Se on Zn's site in Mg4ZnSe5 (space group R3m) was studied in HSE, where its trap level E$_{t}$ − E$_{v}$ (2+/+) equals 0.35 eV, its trap depth E$_{c}$ − E$_{t}$ (2+/+) equals 2.70 eV, its trap level E$_{t}$ − E$_{v}$ (+/0) equals 0.79 eV, its trap depth E$_{c}$ − E$_{t}$ (+/0) equals 2.26 eV, its trap level E$_{t}$ − E$_{v}$ (0/-) equals 2.18 eV and its trap depth E$_{c}$ − E$_{t}$ (0/-) equals 0.86 eV.
Cl on O's site next to interstitial O in monoclinic ZrO2 (space group P21/c) was studied in r²SCAN (remark: Cl_O–O_i(+3) has rearranged away from the named sites), where its pair binding energy for (Cl$_{O}$–O$_{i}$)$^{•••}$ from Cl$_{O}^{•}$ + O$_{i}^{••}$ (positive = bound) equals 0.61 eV.